First-principles data

Within r2SCAN, monoclinic silicon pyrophosphate (No. 15) (nonmagnetic calculation) is found to have a density of 2.92 g/cm3 and a cohesive energy of 5.63 eV per atom. Experimentally, SiP2O7 (AIII, monoclinic, P21/c) has a density of 3.046 g/cm³ (single crystal, X-ray density, X-ray diffraction).

Within r2SCAN, trigonal NaLi₂TlCd₄Co₂S₈ (No. 164) is found to have a modulus of elasticity in shear of 20 GPa and an elastic modulus of 52 GPa.

Within r2SCAN, orthorhombic BaBi₂O₅ (No. 63) is found to have a heat of formation of -1.6 eV per atom.

YAgTa2Te6 (P-1) (no spin) was studied in r2SCAN+rVV10, where its heat of formation equals -0.6 eV per atom.

tetragonal palladium(II) disulfate (No. 87) was studied in vdW-DF-cx, where its heat of formation equals -1.0 eV per atom.

Within r2SCAN+U, the (11-20) face of rhombohedral CaFeSn(PO₄)₃ (No. 161) is found to have an ionization potential of 8.5 eV.

Within r2SCAN+U, monoclinic Sr₂Cu₈Fe₆O₁₅ (No. 5) is found to have a net magnetic moment μ of 0.0 μ_B/atom.

Li4As2O7 (P-1) was studied in r2SCAN, where its net magnetic moment μ equals 0.0 μ_B/atom.

Within r2SCAN, monoclinic Cs₄InSn₂Bi (No. 15) is found to have an atomic volume of 48 A^3/atom.

CoGeMoSe6 (P63mc) was studied in r2SCAN+rVV10, where its calculated E_gap equals 0.0 eV.

monoclinic Zn₆Fe₁₀S₂₁ (No. 8) was studied in r2SCAN, where its maximum local magnetic moment equals 3.60 μ_B, its spontaneous magnetization equals 0.00 T, its absolute spin polarisation at the Fermi level equals 0.00 % and its ferromagnetic stabilization energy relative to the lowest competing magnetic order equals -388 meV per magnetic atom.

triclinic ErFeZn₂ (No. 1) was studied in r2SCAN, where its heat of formation equals -0.3 eV per atom.

Within r2SCAN+rVV10, the (101) face of orthorhombic potassium monophosphide (No. 19) is found to have a surface formation energy of 0.3 J/m^2.

tetragonal Cu₂SiO₄ (No. 132) was studied in r2SCAN+U, where its density equals 4.70 g/cm3 and its E_compound − E_competing phases equals 101 meV/atom.

orthorhombic Fe₃IrPd₂ (No. 65) was studied in r2SCAN, where its maximum local magnetic moment equals 3.32 μ_B, its spontaneous magnetization equals 0.00 T, its absolute spin polarisation at the Fermi level equals 0.00 % and its ferromagnetic stabilization energy relative to the lowest competing magnetic order equals -33 meV per magnetic atom.

Within r2SCAN, monoclinic Ta₃Fe₂Si (No. 12) is found to have a heat of formation of -0.3 eV per atom.

Within r2SCAN+U, orthorhombic AuHfTiO₅ (No. 65) is found to have a heat of formation of -2.7 eV per atom.

monoclinic Ca₂SnSiTe₆ (No. 12) was studied in r2SCAN, where its density equals 4.54 g/cm3, its E_compound − E_competing phases equals 160 meV/atom and its cohesive energy equals 3.28 eV per atom.

monoclinic C₆O₃N₆ (No. 4) was studied in G0W0 from r2SCAN, before the exciton, where its one-shot GW bandgap before subtracting the exciton binding energy equals 5.59 eV.

triclinic SnVO₂ (No. 1) was studied in r2SCAN+U+rVV10, where its density equals 5.71 g/cm3, its E_compound − E_competing phases equals 56 meV/atom and its DOS at EF equals 0.06 per eV per atom.

half-Heusler MgNiSb was studied in r2SCAN, where its heat of formation equals -0.4 eV per atom.

Within HSE06, orthorhombic LiAgFeNbO₅ (No. 29) is found to have a calculated E_gap of 2.9 eV.

Ca2Fe2O7 (Fd-3m) was studied in r2SCAN, where its density equals 4.23 g/cm3, its E_compound − E_competing phases equals 89 meV/atom, its cohesive energy equals 5.02 eV per atom and its DOS at EF equals 0.10 per eV per atom.

The (102) surface of Ge5Si3O16 (C2) was studied in r2SCAN, where its surface formation energy equals 1.4 J/m^2.